Calculated properties

GeSc2Se2Te2 (space group I-4m2), +1.6% biaxial strain in the (001) plane by r²SCAN -> energy difference ΔE with respect to the unstrained lattice 5.947 meV atom⁻¹, average in-plane stress (σxx + σyy)/2 (tensile > 0) 2.221 GPa
trigonal ZrHf2SSe5 (space group P3m1, #156), uniaxial strain ∥ [0001]: +1%, transverse dimensions constant by r2SCAN+rVV10 -> energy difference ΔE with respect to the unstrained lattice 0.266 meV atom⁻¹, σ_uniaxial (tensile > 0) 0.336 GPa
rhombohedral ordered Ge0.125Si0.875 (space group R3, #146), biaxially strained by -3% in the (0001) plane by PET-OMat-S (machine-learned potential) -> energy difference ΔE with respect to the unstrained lattice 17.77 meV atom⁻¹, average in-plane stress (σxx + σyy)/2 (tensile > 0) -5.102 GPa
Bi2Sb2Te3Se3, sheet, -1.6% biaxial strain in its plane by LDA -> energy difference ΔE with respect to the unstrained lattice 4.133 meV atom⁻¹, mean in-plane 2D stress (positive = tensile) -1.436 N/m
Ga4Al2N3P3 (space group P3m1), +2% biaxial strain in the (0001) plane, other dimensions held by PBEsol -> energy difference ΔE with respect to the unstrained lattice 9.553 meV atom⁻¹, average in-plane stress (σxx + σyy)/2 (tensile > 0) 4.963 GPa
monoclinic Na2ZnSiO4 (sodium zinc orthosilicate) (space group Pc, #7), biaxially strained by -1.2% in the (001) plane by PBE -> energy difference ΔE with respect to the unstrained lattice 1.059 meV atom⁻¹, average in-plane stress (σxx + σyy)/2 (tensile > 0) -0.943 GPa
rhombohedral Li2TaSbO6 (space group R3, #146), biaxially strained by +2.4% in the (11-20) plane by PBEsol -> energy difference ΔE with respect to the unstrained lattice 11.35 meV atom⁻¹, average in-plane stress (σxx + σyy)/2 (tensile > 0) 7.343 GPa
tetragonal ScSnSe2I (space group I-4m2, #119), uniaxial strain ∥ [001]: +3%, transverse dimensions constant by LDA -> energy difference ΔE with respect to the unstrained lattice 6.941 meV atom⁻¹, σ_uniaxial (tensile > 0) 2.294 GPa
GaAlP2 (space group P3m1), +1.6% uniaxial strain along [0001] by GFN1-xTB (tight binding) -> energy difference ΔE with respect to the unstrained lattice 2.271 meV atom⁻¹, σ_uniaxial (tensile > 0) 2.058 GPa
trigonal CdHgSTe (space group P3m1, #156), biaxially strained by -1% in the (0001) plane by PW91 -> energy difference ΔE with respect to the unstrained lattice 1.375 meV atom⁻¹, average in-plane stress (σxx + σyy)/2 (tensile > 0) -0.716 GPa
YSc3O6 (space group R3), +3% biaxial strain in the (11-20) plane by PET-OMat-S (machine-learned potential) -> energy difference ΔE with respect to the unstrained lattice 16.74 meV atom⁻¹, average in-plane stress (σxx + σyy)/2 (tensile > 0) 6.740 GPa
orthorhombic ordered Zr0.5Ti0.5O2 (space group Pmn21, #31), under +4.5% shear between [100] and [010] by PBEsol -> energy difference ΔE with respect to the unstrained lattice 2.235 meV atom⁻¹, shearing stress (τ) 0.854 GPa
Sn4CuAu3 (space group P-3m1), -2% biaxial strain in the (0001) plane by PET-OMat-S (machine-learned potential) -> energy difference ΔE with respect to the unstrained lattice 5.991 meV atom⁻¹, average in-plane stress (σxx + σyy)/2 (tensile > 0) -2.032 GPa
tetragonal lead(II) titanate, +2% biaxial (001) strain at constant perpendicular cell length by LDA -> energy difference ΔE with respect to the unstrained lattice 11.03 meV atom⁻¹, average in-plane stress (σxx + σyy)/2 (tensile > 0) 6.995 GPa
rhombohedral In2GaAl2P5 (indium gallium aluminum phosphide) (space group R3m, #160), biaxially strained by +1% in the (10-10) plane by PET-MAD-S 1.6+D3(BJ) (machine-learned potential) -> energy difference ΔE with respect to the unstrained lattice 2.088 meV atom⁻¹, average in-plane stress (σxx + σyy)/2 (tensile > 0) 1.459 GPa
monoclinic MgZnSi2N4 (space group Pc, #7), under +5.4% shear between [010] and [001] by PBE+D4 (remark: doubtful: it includes the strain energy of another functional's geometry) -> energy difference ΔE with respect to the unstrained lattice 10.54 meV atom⁻¹
monoclinic Tl2CO3 (dithallium carbonate) (space group C2/m, #12), biaxially strained by +3% in the (010) plane by SevenNet-0 (machine-learned potential) (remark: doubtful: it relaxed to a cell whose proportions differ from the given one's by over 8%) -> energy difference ΔE with respect to the unstrained lattice 2.747 meV atom⁻¹, average in-plane stress (σxx + σyy)/2 (tensile > 0) 0.753 GPa
monoclinic Sn3GeSi2N8 (space group Pm, #6), biaxially strained by -1.5% in the (001) plane by MACE-MPA-0 (machine-learned potential) -> energy difference ΔE with respect to the unstrained lattice 3.903 meV atom⁻¹, average in-plane stress (σxx + σyy)/2 (tensile > 0) -2.877 GPa
tetragonal CaLa2S4 (calcium lanthanum sulphide) (space group I-42d, #122), +2% biaxial (001) strain at constant perpendicular cell length by SevenNet-0 (machine-learned potential) -> energy difference ΔE with respect to the unstrained lattice 7.919 meV atom⁻¹, average in-plane stress (σxx + σyy)/2 (tensile > 0) 2.523 GPa
tetragonal Hf3Nb2O10 (hafnium niobium oxide) (space group I4/mmm, #139), biaxially strained by -2.4% in the (001) plane by r²SCAN (remark: doubtful: two programs disagree under PBEsol) -> energy difference ΔE with respect to the unstrained lattice 26.52 meV atom⁻¹
CsAuBr2Cl (space group Cm), -1% biaxial strain in the (100) plane by PBEsol -> energy difference ΔE with respect to the unstrained lattice 0.755 meV atom⁻¹, average in-plane stress (σxx + σyy)/2 (tensile > 0) -0.338 GPa
trigonal FeCo2Si6 (iron cobalt silicide) (space group P-3m1, #164), ε_[0001] = -2%, uniaxial by PET-OMat-S (machine-learned potential) -> energy difference ΔE with respect to the unstrained lattice 3.678 meV atom⁻¹, σ_uniaxial (tensile > 0) -4.685 GPa
monoclinic MgCdCu2O4 (magnesium cadmium copper oxide) (space group Pm, #6), under +1.2% shear between [010] and [100] by r²SCAN (remark: doubtful) -> energy difference ΔE with respect to the unstrained lattice 0.181 meV atom⁻¹, shearing stress (τ) 0.358 GPa
orthorhombic ordered In0.4Al0.6P (space group Imm2, #44), biaxially strained by -2% in the (100) plane by GFN1-xTB (tight binding) -> energy difference ΔE with respect to the unstrained lattice 7.763 meV atom⁻¹, average in-plane stress (σxx + σyy)/2 (tensile > 0) -2.696 GPa